DFT results

crystal; symmetry; method; result
CsPHS3; Cm, no. 8; DFT-HSE06; computed band gap 2.94 eV
KCuIrBr6; C2; r2SCAN+rVV10; "effective density of valence states at 300 K 1.2e+20 per cm³; distance to the next valence band of its spin 0.09 eV; distance to the valence top of the other spin 0.13 eV"
Cm6TeO12; R-3, no. 148; DFT-r2SCAN; "hole mass (in the ab plane) 10 m_e; hole mass (along c) 16 m_e"
Ba2SrCu2HgO6; P4/mmm, no. 123; r2SCAN+U; "energy above hull 3 meV/atom; density 6.56 g/cm³; formation energy with spin-orbit coupling -1.928 eV/atom"